Simulation summary

Q: What does GGA-PBEsol give for NpNi2Ge2 in I4/mmm (remark: not the ground state; doubtful)?
A: The net magnetic moment is 0.74 μB/atom.